Calculated properties

- Co2Al3 (space group I4/mmm): DFT (LDA) atomic volume 11.7 Å³ per atom